Calculated properties

HSE06 ΔSCF on r²SCAN geometries gives a Ga atom (with a share of the trapped electrons; neighbours O at 1.87, 1.88 and 1.91 Å; nearest metal Ga at 2.38 Å; 4.16 Å from the defect) at interstitial H (charge -1; as a hydroxyl; nearest metals Ga at 2.6 Å, Ga at 2.6 Å, Ga at 2.8 Å, Ga at 2.8 Å and In at 3.0 Å) in amorphous indium gallium oxide with an atomic In:Ga ratio of 1:5 (remark: not checked against measurements; a learned potential made the glass; the structure isn't a minimum in HSE06; metals trap two of the electrons, and in HSE06 such forms are almost never as stable as charge +1; includes a lasting rearrangement of the glass; without the cell's charged background, about 0.2 eV higher per unit of positive charge) a Ga 2p core-level shift (CLS) from the mean Ga binding energy in the pristine film of -0.49 eV. LAK ΔSCF on r²SCAN geometries predicts that a Ga atom (with a share of the trapped electrons; neighbours O at 1.84, 1.89 and 1.94 Å; nearest metal In at 2.74 Å; 1.8 Å from the defect) at an O vacancy (charge 0; the missing O was bonded to 2 In and 1 Ga; nearest metals In at 1.8 Å, Ga at 1.8 Å, In at 2.5 Å, Ga at 3.6 Å and Ga at 3.6 Å) in amorphous In-Ga oxide (In:Ga = 1:2) (remark: not checked against measurements; a learned potential made the glass) has a Ga 2p core-level shift (CLS) from the mean Ga binding energy in the pristine film of -0.51 eV. HSE06 ΔSCF on r²SCAN geometries gives a Ga atom (with a share of the trapped electrons; neighbours O at 1.84, 1.91 and 1.94 Å; nearest metal Ga at 2.40 Å; 3.2 Å from the defect) at interstitial H (charge -1; as a hydroxyl; nearest metals Ga at 2.5 Å, Ga at 2.8 Å, Ga at 2.8 Å, Ga at 2.8 Å and Zn at 3.2 Å) in amorphous gallium zinc oxide with an atomic Ga:Zn ratio of 5:1 (remark: not checked against measurements; a learned potential made the glass; metals trap two of the electrons; without the cell's charged background, about 0.2 eV higher per unit of positive charge) a Ga 2p core-level shift (CLS) from the mean Ga binding energy in the pristine film of -0.44 eV. r²SCAN ΔSCF predicts that a metal with a share of the trapped electrons at an O vacancy (charge 0) in amorphous mixed oxide of indium, gallium and zinc in the atomic proportions 1:1:4 (remark: not checked against measurements; a learned potential made the glass; some sites include a lasting rearrangement of the glass) has a Ga 2p XPS binding-energy shift from the element's average in the defect-free film (mean over 12 Ga-occupied sites) of -0.31 eV, a Ga 2p BE shift vs. the defect-free film's Ga mean (lowest of 12 Ga sites) of -0.62 eV, a Ga 2p BE shift vs. the defect-free film's Ga mean (highest of 12 sites occupied by Ga) of 0.00 eV and a 1σ spread of the Ga 2p core-level binding-energy shift over 12 sites where that atom is Ga of 0.16 eV. HSE06 ΔSCF on r²SCAN geometries predicts that a Ga atom (neighbours O at 1.81, 1.87, 1.99 and 2.08 Å; H at 1.59 Å; nearest metal Ga at 3.04 Å; 1.58 Å from the defect) at an O vacancy with one H 3.2 Å away (charge -1; as H on metal; the missing O was bonded to 3 In and 1 Ga; the metals nearest to the vacant site are Ga at 1.7 Å, In at 1.8 Å, In at 2.5 Å, Ga at 3.6 Å and Ga at 3.7 Å) in amorphous indium gallium oxide with an atomic In:Ga ratio of 1:1 (remark: not checked against measurements; a learned potential made the glass; metals trap two of the electrons, and in HSE06 such forms are almost never as stable as charge +1; without the cell's charged background, about 0.2 eV higher per unit of positive charge) has a Ga 2p core-level shift (CLS) from the mean Ga binding energy in the pristine film of -0.17 eV. PBEsol ΔSCF on r²SCAN geometries predicts that Be on Ga's site in zinc-blende GaP (F-43m) (charge -1, atom: Ga with 4 P at 2.35 to 2.37 Å, 3.8 Å from the defect) (remark: such values missed their lab check, which had only other elements; one k-point can split like atoms by about 0.3 eV) has a Ga 2p BE shift vs. pristine crystal of -0.32 eV. LAK ΔSCF on r²SCAN geometries gives a Ga atom (with a share of the trapped electrons; neighbours O at 1.88, 1.95 and 1.97 Å; nearest metal Ga at 2.42 Å; 1.38 Å from the defect) at an O vacancy with one H 2.1 Å away (charge -1; as H on metal; the missing O was bonded to 3 Ga; the metals nearest to the vacant site are Ga at 1.4 Å, Ga at 1.6 Å, Ga at 2.2 Å, Ga at 3.2 Å and Ga at 3.6 Å) in Ga₂O₃ (amorphous) (remark: not checked against measurements; a learned potential made the glass; metals trap two of the electrons; without the cell's charged background, about 0.2 eV higher per unit of positive charge) a Ga 2p core-level shift (CLS) from the mean Ga binding energy in the pristine film of -0.26 eV.